Computed values

Compound  Symmetry  Theory  Result
Zr3Ir2PdZn3  P-62m  r²SCAN  electrons per atom (filled shells, Zn 3d) 9.9; band centre from the Fermi level (filled shells, Zn 3d) -7.29 eV
MnIr2  Cm  r²SCAN  electrons per atom (filled shells, Mn 3d) 5.6; band centre from the Fermi level (filled shells, Mn 3d) -3.02 eV; electrons per atom (filled shells, Ir 5d) 7.9; band centre from the Fermi level (filled shells, Ir 5d) -3.69 eV
Li4SnGeO6  C2  r²SCAN  electrons per atom (filled shells, Ge 4p) 1.0; band centre from the valence band top (filled shells, Ge 4p) -3.85 eV; electrons per atom (filled shells, O 2p) 5.1; band centre from the valence band top (filled shells, O 2p) -1.85 eV
CdPb₂O₂Cl₂  C2/m  r²SCAN+rVV10  electrons per atom (filled shells, O 2p) 5.0; band centre from the valence band top (filled shells, O 2p) -2.37 eV; electrons per atom (filled shells, Cl 3p) 5.6; band centre from the valence band top (filled shells, Cl 3p) -2.53 eV